HSE06 run on OsB2 [Pnma] finished: formation energy = -0.17 eV/atom
strained cells' levels (r2SCAN, without spin-orbit coupling) run on Bi4Te3S3 [No. 160] finished: electrons' deformation potential = 4.5 eV